Computed values

orthorhombic inverse perovskite Ca₃SiO (space group Pnma, No. 62), -2.25% uniaxial deformation along [100] by HSE → longest distance from Si to its first shell of neighbours 3.605 Å, mean transverse strain 0.391 %
orthorhombic BaSi₂, (100) biaxial strain, ε = +1.2% by r²SCAN → longest distance from Si to its first shell of neighbours 2.415 Å, strain normal to the (100) plane -1.079 %
Sc₂MnCuSi₄ (space group Amm2, No. 38) by r²SCAN → longest distance from Si to its first shell of neighbours 3.057 Å
Ge₆Si₅C₅ (space group Cm, No. 8), under 4 GPa pressure by GGA-PBEsol → longest distance from Si to its first shell of neighbours 1.934 Å, change in volume -3.498 %
Ag₅Si (space group Amm2, No. 38) by r²SCAN → longest distance from Si to its first shell of neighbours 2.874 Å
Al8SiCN4S2 (space group Amm2), -3% uniaxial strain along [100] by r²SCAN → longest distance from Si to its first shell of neighbours 2.271 Å, mean transverse strain 0.950 %
Ge₆Si₅C₃ (space group Cm, No. 8), under 6 GPa pressure by r²SCAN → longest distance from Si to its first shell of neighbours 2.314 Å, change in volume -4.716 %
Ti₃Si₅Ge (space group C2, No. 5), -0.75% uniaxial deformation along [100] by r²SCAN → longest distance from Si to its first shell of neighbours 2.806 Å, mean transverse strain 0.092 %
YPdGeSi (space group Cmcm), +1.5% biaxial strain in the (010) plane by r²SCAN → longest distance from Si to its first shell of neighbours 2.429 Å, strain normal to the (010) plane -1.751 %
ordered NiGe₀.₅Si₀.₅ (space group P2₁/m, No. 11), (001) biaxial strain, ε = -1% by r²SCAN → longest distance from Si to its first shell of neighbours 2.377 Å, strain normal to the (001) plane 0.972 %
HfNb₂Pd₁₅Si₃ (space group Cmmm, No. 65), +0.8% uniaxial deformation along [010] by r²SCAN → longest distance from Si to its first shell of neighbours 2.458 Å, mean transverse strain -0.266 %
NiSi2P3 (space group Imm2), +1.5% uniaxial strain along [001] by r²SCAN → longest distance from Si to its first shell of neighbours 2.275 Å, mean transverse strain -0.475 %